First-principles data

a-InGaZnO$_4$ cooled at a rate of 270 × 10¹² K/s, Ga atom (bonded to 5 O; 3.39 Å from the defect) at interstitial H (charge -1; as H on metal; nearest metals Ga at 1.6 Å, Zn at 2.3 Å, Zn at 2.5 Å, In at 3.1 Å and Ga at 3.1 Å) by LAK on r2SCAN geometries (remark: such values missed their lab check; a learned potential made the glass; usually not the lowest form at this charge) → NQCC C_Q for Ga-71 -17.2 MHz